DFT results

With hybrid DFT (HSE06), we obtain for Ge dangling-bond defect of the Ge_2O≡Ge type near the interface of SiO2 on Ge(001) (in the germanium, 0.6 Å away from interface 1) (remark: one site in one model; a metastable level; this method failed its lab check on Si and SiC) a transition level above valence band of amorphous SiO2 (0/-1) of 3.42 eV and a transition level below conduction band of amorphous SiO2 (0/-1) of 4.06 eV. With hybrid DFT (HSE06), we obtain for interstitial O near the interface of amorphous SiO2 on amorphous InGaZnO4 (model 2) (depth of 0.4 Å in amorphous SiO2 from interface 2, 2 O neighbor(s) in charge state +2, 1 Si and 2 Zn neighbor(s) in charge state -2) (remark: one site in one model; this method missed its lab check) a transition level above valence band of amorphous SiO2 (+1/0) of 2.04 eV and a transition level below conduction band of amorphous SiO2 (+1/0) of 5.43 eV.